Computed values

Task: estimate the DFT-LDA result for NaI (space group Fm-3m, cubic).
Answer: calculated smallest direct gap 3.619 eV
In the lab, it shows a band gap of 5.9 eV (rock salt, mostly low-temperature values).

Q: What does HSEsol give for Pb3SSe2 (space group C2/m, monoclinic) ((001) biaxial strain, ε = +1.2%)?
A: The calculated smallest direct gap is 0.752 eV.

Task: estimate the HSE06@PBE result for In3P2As (space group P3m1) (+0.75% biaxial strain in the (0001) plane).
Answer: calculated smallest direct gap 1.019 eV

Q: What does GGA-PBE give for SrBiO2I (space group Cmcm, orthorhombic)?
A: The calculated smallest direct gap is 3.382 eV.

Task: estimate the HSE06@PBE result for a nanosheet of ordered GaSe0.5S0.5.
Answer: calculated smallest direct gap 2.921 eV

Q: What does GGA-PBE give for CaSrHfZrO6 (space group F-43m, cubic)?
A: The calculated smallest direct gap is 3.400 eV.

Q: What does GGA-PBE give for BaTiO3 (space group Amm2) (-0.8% uniaxial strain along [100])?
A: The calculated smallest direct gap is 2.991 eV.
Measurements on unstrained BaTiO3 (tetragonal, P4mm) find a smallest direct gap of 3.05 eV (single crystal, 298 K, from k^2 extrapolation, optical absorption edge).

Task: estimate the HSE06 hybrid DFT result for Sc2TiN2O2 (space group P-6m2, hexagonal).
Answer: calculated smallest direct gap 2.444 eV